Computed values

In₂Al₂BAs₃P₂ (space group #8) by HSE06 → energy of mixing from In2Al2BP5 and In2Al2BAs5 in the Cm structure 16.23 meV/atom